First-principles data

According to DD-PBE0 on HSE06 geometries, Si on Hf's site next to interstitial O in HfO2 [Pca21] (charge -1, spin 1/2, about C1 symmetry, nucleus: Hf with 7 O at 2.03 to 2.21 Å, 3.42 Å from the atom with the most spin) (remark: this charge is never the stable one; the electron may be partly the host's own) has a Voronoi spin population of the atom of 0.004 electrons.